Formula & Symmetry & System & Method & Remark & Result \\
\hline
Sr$_{4}$Cu$_{2}$Fe$_{3}$O$_{8}$Se$_{2}$(001) surface & I4/mmm, no. 139 & terminated by a half-occupied layer of Cu over Se & r2SCAN meta-GGA & - & local moment on the iron atoms nearest the surface 3.54 μ_B \\
Mn2Al9 & P21/c & (010) surface, ending in half a plane of Al over Al, MnAl, Al, Al, Al, MnAl, Al, 2 Al and Al & r2SCAN meta-GGA & - & local moment on the manganese atoms nearest the surface 3.33 μ_B \\
Y5Ru2O12 & C2/m & (11-2) surface, ending in O over RuO4 & r2SCAN meta-GGA & - & local moment on the ruthenium atoms nearest the surface 1.31 μ_B \\
holmium manganese silicide HoMnSi & Pnma, no. 62 & (100) surface, terminated by Ho over Mn & r2SCAN meta-GGA & 4f moments left out & local moment on the manganese atoms nearest the surface 3.91 μ_B \\